{"compound": "an O vacancy near the interface of amorphous Al2O3 on β-Ga2O3(-201)", "system": "3.4 Å into the amorphous Al2O3 from interface 1, at a site bonded to 3 Al", "method": "r²SCAN", "remark": "one site in one model; a lower structure may be missing; the same calculation in HSE06 missed its lab check", "spacing of the (q/q−1) and (q+1/q) charge transition levels, U_eff = ε(q/q−1) − ε(q+1/q), at q = +1 [eV]": -0.66}
{"compound": "a Si vacancy near the interface of SiO2 on relaxed Si0.25Ge0.75(001)", "system": "1.0 Å into the Si0.25Ge0.75 from interface 1, at a site bonded to 1 Ge + 1 O + 2 Si", "method": "TASK", "remark": "one site in one model; a nearby site is lower; a lower state of another sort isn't counted; includes a wider rearrangement of the stack; its rebonding leaves an atom further out short of a bond; not converged with the cell's size; the same calculation in HSE06 missed its lab check", "spacing of the (q/q−1) and (q+1/q) charge transition levels, U_eff = ε(q/q−1) − ε(q+1/q), at q = -1 [eV]": 0.56}